Calculated properties

The (10-11) surface of YTi6Sn4 in R-3m (9.6 Å film) was studied in DFT-HSE06, where its calculated energy band gap equals 0.00 eV.
Sc6Si2C(111) in Fm-3m, cubic (5.0 Å film) was studied in DFT-PBEsol, where its γ_surf equals 1.35 J m⁻².
V_{Co}⁰ in Co3Si in Pm-3m, cubic (32-atom cell) was studied in r2SCAN+rVV10, where its N(E) within ~0.4 eV of EF equals 0.800 states/eV per atom, its spin polarisation in the vicinity of the Fermi level equals -45.52 %, its total spin magnetic moment of the cell equals 33.52 μB and its max. atomic spin moment ms equals 1.628 μB.
Within HSE06+D3, RhSeI in P21/m, monoclinic is found to have a calculated smallest valence-to-conduction band gap at the same k-point of 1.845 eV.
As_{Sn} in calcium orthostannate (Ca2SnO4) in Pbam, orthorhombic (1 in 4) was studied in DFT-PBEsol, where its calculated widest DOS gap near the Fermi level EF equals 2.004 eV and its calculated ε(lowest unoccupied) − ε(highest occupied) equals 0.000 eV. Measurements on undoped Ca2SnO4 (Pbam) find a band gap of 5.05 eV.
A neutral P vacancy in GaB4P4Sb in I-4 (30-atom cell) was studied in DFT-r2SCAN, where its average nearest-neighbor outward relaxation at the defect site equals 0.206 Å and its largest displacement of a host atom equals 0.684 Å.
Within DFT-PBEsol, Zr2TiVN4 in R3m, rhombohedral is found to have a cell volume per atom of 10.3 A^3/atom.
PdAgS4 in P2/c was studied in r2SCAN+SOC, where its N(E) within ~0.4 eV of EF equals 0.511 states/eV per atom.